DFT results

| Compound | System | Method | Remark | Solute binding energy relative to a substitutional site in bulk IrAl, negative if bound [eV] |
|---|---|---|---|---|
| P substituting for Al at the Σ3 (111)[1-10] symmetric tilt grain boundary in CsCl-type IrAl | substituting on the most open Al site, one solute atom per 0.62 nm² | DFT-r2SCAN | not checked against measurements | -1.67 |